formula, method, remark, "constant-volume specific heat (harmonic approximation, 500 K) [J/(g K)]", "constant-volume specific heat (harmonic approximation, 600 K) [J/(g K)]"
melt-quenched amorphous Hf0.48Y0.26Al0.2Zr0.06O1.77, r2SCAN+rVV10, a learned potential made the glass, 0.415, 0.430
"melt-quenched amorphous SiCaBYOxNy (Si:Ca:B:Y = 53:23:16:8, O:N = 61:39)", r2SCAN+rVV10, a learned potential made the glass, 0.882, 0.935